Computed values

According to r2SCAN, one extra Rb atom in porous carbon-doped silicon oxide (SiCOH) with two methyl groups for each three Si (charge state +1, averaged over the lowest-energy site in each cell) (remark: the glass is a bond-switching model) has a Bader charge of Rb of 0.93 e and a net spin moment of 0.0 μB.